LiBe4P3 (space group R-3m), temperature: 300 / Boltzmann equation in the hybrid HSE06 / mean width of the phonons, as a share of their frequency, at 300 K by the Boltzmann equation in HSE06: 15.87 %
NaSrTa2O6F (space group Imma) / Boltzmann equation in the hybrid HSE06 / mean width of the phonons, as a share of their frequency, at 300 K by the Boltzmann equation in HSE06: 10.43 %
HfV3O9 (space group Cc) / Boltzmann equation in the hybrid HSE06 / mean width of the phonons, as a share of their frequency, at 300 K by the Boltzmann equation in HSE06: 9.31 %
VSiO3 (space group R-3), temperature: 300 / Boltzmann equation in the hybrid HSE06 / mean width of the phonons, as a share of their frequency, at 300 K by the Boltzmann equation in HSE06: 0.73 % / share of the lattice thermal conductivity that is tunnelling between modes at 300 K by the Boltzmann equation in HSE06: 1.05 %
Ba2MnO3 (space group C2/c), temperature: 300 / Boltzmann equation in the hybrid HSE06 / mean width of the phonons, as a share of their frequency, at 300 K by the Boltzmann equation in HSE06: 4.50 % / share of the lattice thermal conductivity that is tunnelling between modes at 300 K by the Boltzmann equation in HSE06: 23.00 %
cubic NiO, temperature: 300 / Boltzmann equation in the hybrid HSE06 / mean width of the phonons, as a share of their frequency, at 300 K by the Boltzmann equation in HSE06: 1.50 % / share of the lattice thermal conductivity that is tunnelling between modes at 300 K by the Boltzmann equation in HSE06: 0.00 %
CaCu(SeO3)2 (space group C2/c), temperature: 300 / Boltzmann equation in the hybrid HSE06 / mean width of the phonons, as a share of their frequency, at 300 K by the Boltzmann equation in HSE06: 2.91 % / share of the lattice thermal conductivity that is tunnelling between modes at 300 K by the Boltzmann equation in HSE06: 13.59 %
SrFeTeO6 (space group C2), temperature: 300 / Boltzmann equation in the hybrid HSE06 / mean width of the phonons, as a share of their frequency, at 300 K by the Boltzmann equation in HSE06: 1.49 % / share of the lattice thermal conductivity that is tunnelling between modes at 300 K by the Boltzmann equation in HSE06: 3.09 %
EuCuTeF (space group P4/nmm), temperature: 300 / Boltzmann equation in the hybrid HSE06 / mean width of the phonons, as a share of their frequency, at 300 K by the Boltzmann equation in HSE06: 9.15 %
CuMnVO4 (space group Cmcm), temperature: 300 / Boltzmann equation in the hybrid HSE06 / mean width of the phonons, as a share of their frequency, at 300 K by the Boltzmann equation in HSE06: 19.34 %
Sr(N3)2 (space group Fddd) / Boltzmann equation in the hybrid HSE06 / mean width of the phonons, as a share of their frequency, at 300 K by the Boltzmann equation in HSE06: 8.35 %
MgFeCrO4 (space group P4122), temperature: 300 / Boltzmann equation in the hybrid HSE06 / mean width of the phonons, as a share of their frequency, at 300 K by the Boltzmann equation in HSE06: 0.60 % / share of the lattice thermal conductivity that is tunnelling between modes at 300 K by the Boltzmann equation in HSE06: 1.70 %